Simulation summary

Q: What does r²SCAN+SOC give for holes in Ba$_3$Bi$_2$O$_6$ (P-1) (remark: The holes are so heavy that they may hop rather than move in bands, which the calculation assumes)?
A: The 600 K Seebeck coefficient when doped to 1e+18 carriers per cubic centimeter is 716 μV/K, the 600 K Seebeck coefficient when doped to 1e+19 carriers per cubic centimeter is 518 μV/K, the 600 K Seebeck coefficient when doped to 1e+20 carriers per cubic centimeter is 319 μV/K and the 600 K Seebeck coefficient when doped to 1e+21 carriers per cubic centimeter is 123 μV/K.

Task: estimate the r²SCAN+SOC result for holes in PbZnF6 (R-3).
Answer: 600 K Seebeck coefficient when doped to 1e+18 carriers per cubic centimeter 825 μV/K, 600 K Seebeck coefficient when doped to 1e+19 carriers per cubic centimeter 626 μV/K, 600 K Seebeck coefficient when doped to 1e+20 carriers per cubic centimeter 428 μV/K and 600 K Seebeck coefficient when doped to 1e+21 carriers per cubic centimeter 228 μV/K

Task: estimate the r²SCAN+SOC result for electrons in PbC$_{10}$N$_2$H$_8$Br$_2$ (C2/m).
Answer: 600 K Seebeck coefficient when doped to 1e+18 carriers per cubic centimeter -690 μV/K, 600 K Seebeck coefficient when doped to 1e+19 carriers per cubic centimeter -492 μV/K, 600 K Seebeck coefficient when doped to 1e+20 carriers per cubic centimeter -294 μV/K and 600 K Seebeck coefficient when doped to 1e+21 carriers per cubic centimeter -95 μV/K

Q: What does r²SCAN+SOC give for holes in Rb3IO5 (Cmcm) (remark: The holes are so heavy that they may hop rather than move in bands, which the calculation assumes)?
A: The 600 K Seebeck coefficient when doped to 1e+18 carriers per cubic centimeter is 817 μV/K, the 600 K Seebeck coefficient when doped to 1e+19 carriers per cubic centimeter is 618 μV/K, the 600 K Seebeck coefficient when doped to 1e+20 carriers per cubic centimeter is 420 μV/K and the 600 K Seebeck coefficient when doped to 1e+21 carriers per cubic centimeter is 221 μV/K.

Task: estimate the HSE06+SOC result for holes in Nb$_3$S$_5$ (P1).
Answer: 600 K Seebeck coefficient when doped to 1e+18 carriers per cubic centimeter 17 μV/K, 600 K Seebeck coefficient when doped to 1e+19 carriers per cubic centimeter 24 μV/K, 600 K Seebeck coefficient when doped to 1e+20 carriers per cubic centimeter 75 μV/K and 600 K Seebeck coefficient when doped to 1e+21 carriers per cubic centimeter 48 μV/K

Q: What does r²SCAN+SOC give for electrons in Li2ZnSn (Fm-3m) (remark: The undoped crystal's own electrons and holes change the coefficient by 10 μV/K or more up to 10²¹ per cm³ at 300 K, up to 10²¹ at 600 K and up to 10²¹ at 900 K, and the second set's often at heavier doping and lower temperature too. Those values, of which some even have their sign reversed, hang on the overlap, and on giving electrons and holes the same relaxation time. r2SCAN can close a real gap. HSE06 gives these bands no gap)?
A: The 600 K Seebeck coefficient when doped to 1e+18 carriers per cubic centimeter is 5 μV/K, the 600 K Seebeck coefficient when doped to 1e+19 carriers per cubic centimeter is 5 μV/K, the 600 K Seebeck coefficient when doped to 1e+20 carriers per cubic centimeter is 5 μV/K and the 600 K Seebeck coefficient when doped to 1e+21 carriers per cubic centimeter is 4 μV/K.

Task: estimate the r²SCAN+SOC result for holes in EuGe2-type CaSi2 (P-3m1) (remark: The undoped crystal's own electrons and holes change the coefficient by 10 μV/K or more up to 10²¹ per cm³ at 300 K, up to 10²¹ at 600 K and up to 10²¹ at 900 K, and the second set's often at heavier doping and lower temperature too. Those values, of which some even have their sign reversed, hang on the overlap, and on giving electrons and holes the same relaxation time. r2SCAN can close a real gap).
Answer: 600 K Seebeck coefficient when doped to 1e+18 carriers per cubic centimeter -22 μV/K, 600 K Seebeck coefficient when doped to 1e+19 carriers per cubic centimeter -22 μV/K, 600 K Seebeck coefficient when doped to 1e+20 carriers per cubic centimeter -22 μV/K and 600 K Seebeck coefficient when doped to 1e+21 carriers per cubic centimeter -17 μV/K

Task: estimate the r²SCAN+SOC result for holes in defect chalcopyrite HgAl$_2$Te$_4$.
Answer: 600 K Seebeck coefficient when doped to 1e+18 carriers per cubic centimeter 582 μV/K, 600 K Seebeck coefficient when doped to 1e+19 carriers per cubic centimeter 389 μV/K, 600 K Seebeck coefficient when doped to 1e+20 carriers per cubic centimeter 222 μV/K and 600 K Seebeck coefficient when doped to 1e+21 carriers per cubic centimeter 93 μV/K

Q: What does r²SCAN+SOC give for electrons in Zn$_2$InTaN$_4$ (Pmn2$_1$)?
A: The 600 K Seebeck coefficient when doped to 1e+18 carriers per cubic centimeter is -507 μV/K, the 600 K Seebeck coefficient when doped to 1e+19 carriers per cubic centimeter is -311 μV/K and the 600 K Seebeck coefficient when doped to 1e+20 carriers per cubic centimeter is -134 μV/K.

Task: estimate the HSE06+SOC result for electrons in Al7BN8 (Cm).
Answer: 600 K Seebeck coefficient when doped to 1e+18 carriers per cubic centimeter -493 μV/K, 600 K Seebeck coefficient when doped to 1e+19 carriers per cubic centimeter -298 μV/K, 600 K Seebeck coefficient when doped to 1e+20 carriers per cubic centimeter -127 μV/K and 600 K Seebeck coefficient when doped to 1e+21 carriers per cubic centimeter -49 μV/K

Task: estimate the HSE06+SOC result for holes in C$_4$H$_7$ClN$_2$Na$_2$O$_4$S (Imma).
Answer: 600 K Seebeck coefficient when doped to 1e+18 carriers per cubic centimeter 704 μV/K, 600 K Seebeck coefficient when doped to 1e+19 carriers per cubic centimeter 506 μV/K, 600 K Seebeck coefficient when doped to 1e+20 carriers per cubic centimeter 307 μV/K and 600 K Seebeck coefficient when doped to 1e+21 carriers per cubic centimeter 106 μV/K

Q: What does r²SCAN+SOC give for holes in LaTiTaO$_6$ (C2)?
A: The 600 K Seebeck coefficient when doped to 1e+18 carriers per cubic centimeter is 800 μV/K, the 600 K Seebeck coefficient when doped to 1e+19 carriers per cubic centimeter is 602 μV/K, the 600 K Seebeck coefficient when doped to 1e+20 carriers per cubic centimeter is 405 μV/K and the 600 K Seebeck coefficient when doped to 1e+21 carriers per cubic centimeter is 216 μV/K.